Simulation summary

When RbGa(SeO4)2 (space group P-3) is calculated with r2SCAN + spin-orbit coupling, the valence spin splitting is 0.00 meV, the valence spin splitting coefficient α is 0.00 eV Å, the conduction spin splitting is 0.00 meV and the conduction spin splitting coefficient α is 0.00 eV Å. When TlMgScTe₃ (thallium magnesium scandium telluride) (space group P2₁/m, #11) is calculated with r2SCAN+rVV10, the band centre from the valence band top (filled shells, Te 5s) is -10.82 eV, the electrons per atom (filled shells, Te 5p) is 4.8 and the band centre from the valence band top (filled shells, Te 5p) is -2.29 eV. We ran r2SCAN+U on Cs₄LaNp₃O₁₂ (cesium lanthanum neptunium oxide) (space group I4/mmm, #139) and found that its electrons per atom (filled shells, Cs 5p) is 5.9, its band centre from the valence band top (filled shells, Cs 5p) is -6.75 eV, its electrons per atom (filled shells, La 5d) is 1.1, its band centre from the valence band top (filled shells, La 5d) is -3.46 eV, its electrons per atom (filled shells, La 4f) is 0.2 and its band centre from the valence band top (filled shells, La 4f) is -2.28 eV. When Ca₅Y₃Se₈ (calcium yttrium selenide) (space group R3̄m, #166) is calculated with r2SCAN+rVV10, the width of hyperbolic range is 0.00 eV and the mean interband ε2 from 800 to 2500 nm is 2.6. When Mg₃Ni₂Sn intermetallic (space group Fd3̄m, #227) is calculated with r²SCAN, the permittivity at 633 nm (ε1) is -11 and the permittivity at 633 nm (ε2) is 21. We ran r2SCAN+U on Li₃CrV₄O₈ (lithium chromium vanadium oxide) (space group C2/m, #12) and found that its electron mass (at 27° from the normal to the bc plane) is 0.36 m_e, its electron mass (along b) is 0.85 m_e and its electron mass (at 8° from [10−1]) is 1.2 m_e. We ran r²SCAN on ScPd₅ intermetallic (space group P6̄2m, #189) and found that its unscreened plasma energy of free electrons is 4.78 eV, its least unscreened plasma energy over polarisations is 4.33 eV, its lowest plasmon is 8.93 eV, its plasmonic quality −ε1/ε2 at 633 nm is 0.24, its sunlight absorbed by an opaque piece is 40 % and its daylight through a 10 nm film is 20 %. When scandium digermanide (ScGe₂) (space group Cmcm, #63) is calculated with r²SCAN, the unscreened plasma energy of free electrons is 5.60 eV, the least unscreened plasma energy over polarisations is 4.25 eV, the lowest plasmon is 16.73 eV, the plasmonic quality −ε1/ε2 at 633 nm is 0.24, the sunlight absorbed by an opaque piece is 37 % and the daylight through a 10 nm film is 26 %. When SrAg₂In₂ intermetallic (space group C2/m, #12) is calculated with r²SCAN, the resistivity times mean free path along worst axis is 19.5 ×10⁻¹⁶ Ω m². We ran r2SCAN+U on BaPr₂CuO₅ (barium praseodymium copper oxide) (space group P4/mbm, #127) and found that its quadrupole coupling size (Cu) is 6.34 MHz and its highest NQR line (Cu) is 3.66 MHz. We ran r2SCAN+U on MnSnVF₆ (manganese tin vanadium fluoride) (space group P3̄1c, #163) and found that its electrons per atom (filled shells, Mn 3d) is 5.1, its band centre from the valence band top (filled shells, Mn 3d) is -3.78 eV, its electrons per atom (filled shells, Sn 5s) is 1.9, its band centre from the valence band top (filled shells, Sn 5s) is -5.38 eV, its electrons per atom (filled shells, Sn 5p) is 0.6 and its band centre from the valence band top (filled shells, Sn 5p) is -7.07 eV. When LaRh2Ga3 (space group Cmcm) is calculated with r²SCAN, the energy of formation is -0.8 eV per atom.